r²SCAN run on tetragonal SrTiO3 (I4/mcm), Pt on Ti's site, charge 0, atom: Sr with 12 O at 2.65 to 2.88 Å and 1 Pt at 3.38 Å, 3.4 Å from the defect finished: Sr Bader charge q (ground state) = 1.63 e, change in Sr Bader charge relative to the perfect crystal = 0.00 e
r²SCAN run on ordered Hf0.5Zr0.5O2 (Pc, no. 7), complex formed by strontium incorporated on the hafnium sublattice and an interstitial hydrogen atom (Sr(Hf)–H(i)), polar orthorhombic phase, Hf and Zr in alternate (001) planes, charge -1, atom: Sr with 8 O at 2.26 to 3.07 Å, part of the defect finished: Sr Bader charge q (ground state) = 1.59 e